DFT results

According to DFT (r2SCAN), a neutral Hf vacancy (site 3 of 3) in Hf5Cu3 [P4/mmm, no. 123] (32-atom cell, Hf-rich) has a ΔEf of 3.6 eV. According to r2SCAN+rVV10, a neutral Nb vacancy (site 2 of 2) in Nb2WSe2Te4 [P3m1, no. 156] (36-atom cell) has an average displacement of first-nearest-neighbor atoms away from the defect site of 0.012 Å and a maximum displacement of a host atom from its unrelaxed position of 0.103 Å. At the TM level, the (001) facet of Ta2WC3 [I4/mmm, no. 139] (13.2 Å film) shows a workfunction of 3.8 eV. At the r2SCAN+D3(BJ) level, Nb at the Si position in CdI2-type SiS2 (6.25% Nb) (remark: doubtful: the cells may differ in a second way, such as a distortion that only some of them made, so their differences needn't come from the stated change) shows a calculated maximum gap around the Fermi energy of 0.658 eV and a calculated energy gap between occupied and unoccupied states of 0.218 eV. According to DFT (r2SCAN), vanadium at the P position (site 1 of 5) in BeP2 [C2/c, no. 15] (1 in 16) has a substitution energy E_sub of 3.1 eV. According to DD-r2SCANH, a neutral Cu vacancy in CsCuS [Cmcm, no. 63] (36-atom cell) (remark: doubtful: the k-mesh, or the interpolation on it, may be too coarse) has a calculated maximum gap around the Fermi energy of 2.693 eV. At the DFT (PBEsol) level, the (100) facet of Au6Ag2In [C2/m, no. 12] (8.7 Å film) shows a DOS near EF (about ±0.2 eV) of 0.294 states/eV per atom. At the DFT (r2SCAN) level, Al at the Zn position (site 3 of 3) in Be2Cd2Zn3S7 [Cm, no. 8] (1 in 6) shows a cell parameter a of 12.66 Å, a b-axis length of 3.722 Å, a c-axis lattice parameter of 11.62 Å, an average bond length at the dopant site (4 nearest neighbors) of 2.267 Å and a per-atom volume change ΔV/V0 of 0.369 %. At the BLYP level, Sc3Sn [Pm-3m] shows an average volume per atom of 24 A^3/atom. According to SG4, a neutral Ti vacancy (next to 1 Al, 8 Ru and 5 Ti) in Ti5Ru8Al3 [P2/m] (32-atom cell, from the pure elements) (remark: doubtful: it includes the strain energy of another functional's geometry) has a ΔEf of 5.3 eV. According to DFT (r2SCAN), MnGeS4 [C2/m, no. 12] has a DOS near EF (about ±0.2 eV) of 0.117 states/eV per atom, a spin polarization near the Fermi level of 15.88 % and a maximum site-projected spin moment of 3.115 μB. At the PET-OMat-S (machine-learned potential) level, Pb at the Al position (next to 6 Al and 6 Ga) in Ga2Al3 [R-3m, no. 166] (1 in 21) shows a substitution energy E_sub of 0.9 eV. At the DFT (PBEsol) level, the (100) facet of CrB-type ScSi (7.9 Å film) shows a workfunction of 4.0 eV. According to PET-OMat-S (machine-learned potential), a neutral Ti-on-W antisite defect in TiW2 [Fd-3m, no. 227] (24-atom cell, Ti-rich) has a ΔEf of 0.2 eV. According to DFT (PBEsol), the (100) facet of Ni3Si [I4/mmm, no. 139] (5.2 Å film) has a workfunction of 4.9 eV. According to DFT (PBEsol), a neutral S vacancy in Hf4ZnN2S [P-6m2] (32-atom cell) has a DOS near EF (about ±0.4 eV) of 0.340 states/eV per atom. At the DFT (r2SCAN) level, Au substituting for Hg (site 2 of 3) in Hg3Zn3Se2Te4 [Pmm2] (1 in 6) shows a cell parameter a of 4.287 Å, a b-axis length of 4.351 Å, a c-axis lattice parameter of 18.84 Å, an average bond length at the dopant site (4 nearest neighbors) of 2.651 Å and a per-atom volume change ΔV/V0 of -1.537 %. According to DFT (r2SCAN), a neutral Ta vacancy (11-fold site) in Ta10Ge5Si [F222, no. 22] (32-atom cell, from the pure elements) has a ΔEf of 2.5 eV. According to DFT (r2SCAN), RhAl2Cu2 [P4/m] has a DOS near EF (about ±0.4 eV) of 0.346 states/eV per atom. At the DFT (r2SCAN) level, W at the Pt position in Pt2Al3 [P-3m1, no. 164] (1 in 18) shows a substitution energy E_sub of 4.8 eV. At the SevenNet-l3i5 (machine-learned potential) level, Cs2Mg2Zn6AsP5 [Fmm2, no. 42] shows an average volume per atom of 23 A^3/atom. At the MACE-MPA-0 (machine-learned potential) level, NiAu [P4/nmm, no. 129] shows a ΔHf of 0.1 eV/atom. At the MS1 level, a 2D sheet of Bi2In2Sb2Te9 [Cm, no. 8] (2 layers) (remark: doubtful) shows an electron affinity (EA) of 4.8 eV. At the vdW-DF2 level, Y4Sb3S [Cmmm, no. 65] shows a DOS near EF (about ±0.4 eV) of 0.296 states/eV per atom.